1. triclinic WSnTe2Se2 in P-1, triclinic: LDA (remark: doubtful: it includes the strain energy of another functional's geometry) energy of mixing from WSnTe4 and WSnSe4 in the Imma structure -2.86 meV/atom